DFT results

Compound	Space group	Case	Functional	Result
NiCrF6	R-3	-	PBEsol0	theoretical lowest direct bandgap 3.471 eV; largest on-site spin moment 1.891 μ_B
Zn<sub>4</sub>SnSe<sub>5</sub>	Imm2	-	r2SCAN	lowest Γ-point phonon frequency excluding acoustic modes (imaginary reported as negative) 22.47 1/cm; mean high-frequency relative permittivity 7.400; long-wavelength refractive index n<sub>∞</sub> averaged over polarisation directions 2.720
GeSi<sub>2</sub>	I-4m2	under biaxial strain of -2% in the (001) plane	HSE06	theoretical lowest direct bandgap 1.293 eV
PtNiTa<sub>6</sub>	Pm-3	-	MACE-MPA-0 (machine-learned potential)	cell volume per atom 16.6 A^3/atom